Calculated properties

r2SCAN gives a Zn atom (bonded to 4 O at 1.91 to 2.30 Å) in amorphous In-Zn oxide (In:Zn = 1:1) (defect-free, quenched sample 5) (remark: such values missed their lab check; a learned potential made the glass) an electric quadrupole interaction constant C_Q(⁶⁷Zn) of 36.4 MHz and an EFG tensor asymmetry of 0.27.

r2SCAN gives an O atom (bonded to 1 In, 1 Ga and 2 Zn; to 1 Ga and 2 Zn without the defect; 3.06 Å from the defect) at an O vacancy holding one H (charge +1; as H on metal; the missing O was bonded to 1 In, 1 Ga and 2 Zn; nearest metals Ga at 1.9 Å, Zn at 2.3 Å, In at 2.5 Å, Zn at 2.6 Å and Ga at 3.2 Å) in amorphous In-Ga-Zn-O (In:Ga:Zn = 3:2:1) (remark: not checked against measurements; a learned potential made the glass; includes a lasting rearrangement of the glass; without the cell's charged background, about 0.2 eV higher per unit of positive charge; with the core hole its sign may differ) an initial-state ΔBE(O 1s) vs. the O mean in the defect-free film of 0.35 eV and an O 1s binding energy shift without final-state effects, relative to the same atom in the absence of the defect of 0.33 eV.

HSE06 on r²SCAN geometries gives a Zn atom (bonded to 5 O; to 4 O without the defect; 3.34 Å from the defect) at an O vacancy with one H 3.6 Å away (charge -1; as H on metal; the missing O was bonded to 2 Ga and 1 Zn; the metals nearest to the vacant site are Ga at 1.5 Å, Ga at 1.6 Å, Zn at 2.1 Å, Ga at 3.2 Å and Ga at 3.2 Å) in amorphous gallium zinc oxide with an atomic Ga:Zn ratio of 2:1 (remark: such values missed their lab check; a learned potential made the glass; metals trap two of the electrons; includes a lasting rearrangement of the glass; the sign means little, as η is near 1) an electric quadrupole interaction constant C_Q(⁶⁷Zn) of -16.3 MHz.

PBEsol with a finer k-mesh on r²SCAN+rVV10 geometries predicts that a short-circuited W(110)/Hf0.5Zr0.5O2(001)/W(110) capacitor with a polar Pca2_1 film (8 cation planes thick, ordered alloy, bcc W strained to fit the film, abrupt single-domain model, polarization counted from cubic fluorite, with Mg in place of all the outermost cations and 1 O removed for each outermost cation at its top interface, polarized away from the top interface) (remark: the same calculation in HSE06 missed its lab check; the film became distorted at an interface) has an electron barrier Φ_e at the interface with negative bound polarization charge of 2.37 eV, a Φ_n (P pointing toward the interface) of 1.66 eV, a Φ_p (P pointing away from the interface) of 1.70 eV and a depth of the valence-band maximum below the electrode Fermi level (P toward the interface) of 2.40 eV.